{"compound": "a-In–Ga–Zn–O with cation ratio In:Ga:Zn = 10:1:1", "system": "In atom (bonded to 6 O; 3.50 Å from the defect) at interstitial H (charge -1; as H on metal; nearest metals In at 1.9 Å, In at 2.1 Å, Ga at 2.3 Å, Ga at 2.6 Å and In at 2.8 Å)", "method": "DFT-r2SCAN", "remark": "not checked against measurements; a learned potential made the glass; usually not the lowest form at this charge; without the cell's charged background, about 0.2 eV higher per unit of positive charge; with the core hole its sign may differ", "initial-state In 1s core-level shift (CLS) from the mean In binding energy in the defect-free film [eV]": -0.29, "In 1s binding energy shift without final-state effects, relative to the same atom in the absence of the defect [eV]": 0.07}